{"formula": "clean Pt(111)", "case": "Cl atom (in Cl4Ta; bonded to Ta; one of 2 alike) of the adsorbed product of the step TaCl5 → TaCl4* + Cl*, surface coverage 0.94 nm⁻²", "xc": "PBEsol ΔSCF on r2SCAN+rVV10 geometries", "remark": "not checked against measurements; the program warned about the relaxation's electronic state; the product may have lower forms", "ΔE_B(Cl 2p3/2) + Φ(adsorbate-free surface), relative to the average over 5 Cl bonded to Ta in gaseous TaCl5 [eV]": -2.08}
{"formula": "clean W(110)", "case": "Cl atom (bonded to 3 W of the surface) of the adsorbed product of the step TiCl4 → TiCl3* + Cl*, surface coverage 0.88 nm⁻²", "xc": "RPBE ΔSCF on r2SCAN+rVV10 geometries", "remark": "not checked against measurements; the product may have lower forms", "Cl 2p3/2 BE shift (after adding the work function of the surface without adsorbates, reference: Cl attached to Ti in TiCl4 vapor) [eV]": -1.61}